Simulation summary

Formula & Symmetry & Theory & Ranganathan–Ostoja-Starzewski anisotropy index \\
\hline
ZnIrNi$_{2}$ & Pmm2, #25 & r²SCAN & 1.2 \\